Calculated properties

monoclinic HfO2, Ta dopant on a Hf site, charge -1, spin 1, about C1 symmetry, nucleus: O with 3 Hf at 2.13 to 2.23 Å and 1 Ta at 2.21 Å, 2.21 Å from the atom with the most spin by DD-PBE0 on HSE06 geometries → isotropic ¹⁷O hyperfine coupling a 1.83 MHz, axial ¹⁷O hyperfine coupling b (A∥ = a + 2b) -2.10 MHz, quadrupole coupling eQVzz/h of ¹⁷O -0.99 MHz, net spin on the atom (in its Voronoi cell) 0.079 electrons
isolated neutral Cl–Mn atom pair, zero of energy at infinitely separated atoms, lowest electronic state obtained by scalar-relativistic CCSD(T) (remark: not checked against measurements) → interaction energy (1.1 Å apart) 43.25 eV, interaction energy (1.2 Å apart) 27.60 eV, interaction energy (1.3 Å apart) 17.23 eV, interaction energy (1.4 Å apart) 10.17 eV, interaction energy (1.8 Å apart) -1.236 eV, interaction energy (2 Å apart) -2.939 eV